First-principles data

cubic Mg3CdO4 (Pm-3m, No. 221) (at 6 GPa) was studied in revPBE, where its calculated band gap equals 1.32 eV.
Within DFT-PBE, trigonal CdHgZnTe3 (P3m1, No. 156) (+1.6% uniaxial strain along [11-20]) (remark: doubtful: the gap is so narrow that the bands may be crossed or inverted) is found to have a calculated band gap of 0.04 eV.
Within DFT (LDA), tetragonal CuSnO2 (P4mm, No. 99) (+1% biaxial strain in the (001) plane) is found to have a calculated band gap of 0.00 eV.
monoclinic Ge3Si3N8 (Cc, No. 9) was studied in HSE06@PBE, where its calculated band gap equals 4.63 eV.
Within DFT-PBEsol, stannite Cu2MnSnSe4 (I-42m) (+5.4% shear strain between [001] and [100]) is found to have a calculated band gap of 0.00 eV. In experiments on unstrained Cu2MnSnSe4 (kesterite, I-4), the band gap is 0.88 eV (direct).
tetragonal BaAl2TiO6 (P4/mmm, No. 123) was studied in vdW-DF-C09, where its calculated band gap equals 0.40 eV.
Within DFT-r2SCAN, rhombohedral BaAl2ZrO6 (R32, No. 155) is found to have a calculated band gap of 3.48 eV.
TaHfWC3 (I4mm) (on the lattice of TaNbWC3) was studied in DFT-r2SCAN, where its calculated band gap equals 0.00 eV.